Simulation summary

Q: What does HSE give for YCo2Ga2 in #139 (remark: doubtful: it includes the strain energy of another functional's geometry)?
A: The ΔH_f is -0.2 eV/atom.

Task: estimate the r²SCAN result for Pd6AuZn2 in #69.
Answer: ΔH_f -0.3 eV/atom

Q: What does GGA-PBEsol give for MgZnSe2 in #33?
A: The ΔH_f is -0.9 eV/atom.

Task: estimate the r²SCAN result for Mn2CuAs2O8 in P-1.
Answer: ΔH_f -1.5 eV/atom

Q: What does HSE give for NiCu2 in #164 (remark: doubtful: it includes the strain energy of another functional's geometry)?
A: The ΔH_f is 0.1 eV/atom.

Task: estimate the vdW-DF-cx result for a sheet of TiZrTaSe6 in #146 (1-layer slab) (remark: doubtful: it includes the strain energy of another functional's geometry).
Answer: ΔH_f -1.0 eV/atom

Q: What does r²SCAN give for TiNb2Sn in #216?
A: The ΔH_f is -0.2 eV/atom.

Q: What does vdW-DF-cx give for NbCoCuIn in #216 (remark: doubtful: it includes the strain energy of another functional's geometry)?
A: The ΔH_f is -0.1 eV/atom.

Task: estimate the PET-OMat-S (machine-learned potential) result for Ta4NbGe in Amm2.
Answer: ΔH_f -0.1 eV/atom

Task: estimate the GGA-PBEsol result for MgCd2Sn2Se5 in R3m.
Answer: ΔH_f -0.6 eV/atom

Q: What does AM05 give for Mg4Au5Cu in #123 (remark: doubtful: it includes the strain energy of another functional's geometry)?
A: The ΔH_f is -0.5 eV/atom.

Q: What does HSE give for Ba2MgZnGe2 in #12 (remark: doubtful: it includes the strain energy of another functional's geometry)?
A: The ΔH_f is -0.5 eV/atom.

Q: What does GGA-PBEsol give for Cs2SnBr3ClI2 in #42?
A: The ΔH_f is -1.3 eV/atom.

Task: estimate the HSE result for Mg4Ga2N in #141 (remark: doubtful: it includes the strain energy of another functional's geometry).
Answer: ΔH_f -0.4 eV/atom

Q: What does r²SCAN give for V2IrRh5 in #38?
A: The ΔH_f is -0.4 eV/atom.

Q: What does vdW-DF-C09 give for Hf8Sn in #139 (remark: doubtful: it includes the strain energy of another functional's geometry)?
A: The ΔH_f is -0.1 eV/atom.

Task: estimate the BEEF-vdW result for magnesium orthovanadate (Mg3V2O8) in #64 (remark: doubtful: it includes the strain energy of another functional's geometry).
Answer: ΔH_f -2.7 eV/atom

Q: What does vdW-DF3-opt1 give for Na4Cd4P2BiSb in Pm (remark: doubtful: it includes the strain energy of another functional's geometry)?
A: The ΔH_f is -0.3 eV/atom.

Q: What does LDA give for Mg2NiO4 in #65?
A: The ΔH_f is -2.4 eV/atom.

Q: What does LDA give for LaIrNi2 in #160 (remark: doubtful: it includes the strain energy of another functional's geometry)?
A: The ΔH_f is -0.3 eV/atom.

Task: estimate the GGA-PBEsol result for Zr5Te6 in #164.
Answer: ΔH_f -1.0 eV/atom

Q: What does HSE give for Sc2Zr2Se5S in Pm?
A: The ΔH_f is -1.7 eV/atom.

Q: What does GGA-PBEsol give for Co2Ni3Ru3Ge2Si6 in #1?
A: The ΔH_f is -0.6 eV/atom.

Task: estimate the rMS-RPBEl result for SrLa2Cu3Ag3 in P-62m (remark: doubtful: it includes the strain energy of another functional's geometry).
Answer: ΔH_f -0.2 eV/atom

Task: estimate the GGA-PBEsol result for Ti3Pd4Sb4 in #121.
Answer: ΔH_f -0.6 eV/atom

Q: What does TPSS give for silver aluminium selenide (AgAlSe2) in #166 (remark: doubtful: it includes the strain energy of another functional's geometry)?
A: The ΔH_f is -0.5 eV/atom.

Task: estimate the optPBE-vdW result for Mn8GaGe3 in Amm2 (remark: doubtful: it includes the strain energy of another functional's geometry).
Answer: ΔH_f 0.1 eV/atom

Q: What does r²SCAN give for LiCrSe2 in R-3m?
A: The ΔH_f is -1.1 eV/atom.

Q: What does HSE give for CuCdGaS3 in #8?
A: The ΔH_f is -0.7 eV/atom.

Q: What does r²SCAN+SOC give for YZrSe3 in #11?
A: The ΔH_f is -1.8 eV/atom.

Task: estimate the HSE result for TaNbSbO7F in #38.
Answer: ΔH_f -2.5 eV/atom

Q: What does LDA give for Ba2CuZn in Amm2 (remark: doubtful: it includes the strain energy of another functional's geometry)?
A: The ΔH_f is 0.0 eV/atom.